Simulation summary

| Formula | Symmetry | Case | Functional | Mean of the two principal surface stresses (tension positive) [N/m] |
|---|---|---|---|---|
| TiMoN2 | P4/mmm | (110) surface, ending in TiMoN2 over TiMoN2 | r²SCAN | 7.5 |
| Ti8GeSi7 | P-1 | (1-11)-oriented surface, outermost layer 4 Si, subsurface 4 Ti | r²SCAN | 2.0 |
| gersdorffite (NiAsS) | P213 | (110)-oriented surface, outermost layer S, subsurface Ni2AsS | r²SCAN | 2.1 |
| Sn4IrLi | I4/mcm | (101)-oriented surface, outermost layer a half layer of Li, subsurface Sn | r²SCAN | 1.4 |
| Sn3Zr5 | P63/mcm | (10-11)-oriented surface, outermost layer a half layer of Zr, subsurface Sn | r²SCAN | 1.1 |
| Mg4CN4 | Pnma | (102)-oriented surface, outermost layer N (out of MgCN5), subsurface C (out of MgC), Mg (out of MgC), Mg, MgN, MgCN4 (out of MgCN5) and 2 N | r²SCAN | -0.1 |
| AuCu3-type In3Y | - | (110)-oriented surface, outermost layer a half layer of YIn, subsurface 2 In | r²SCAN | 1.6 |
| DySb | Fm-3m | (111) surface, ending in half a plane of Sb over Dy | r2SCAN+rVV10 | -0.2 |